LAK on r2SCAN geometries run on amorphous InGaZnO4 of low density (5.24 g/cm³), O atom (bonded to 1 In and 2 Ga; 3.83 Å from the defect) at interstitial H (charge -1; as H on metal; nearest metals In at 1.8 Å, In at 2.9 Å, Zn at 3.3 Å, In at 3.4 Å and Zn at 3.5 Å) (remark: such values missed their lab check; a learned potential made the glass; usually not the lowest form at this charge) finished: ¹⁷O NMR quadrupolar coupling parameter C_Q = 4.30 MHz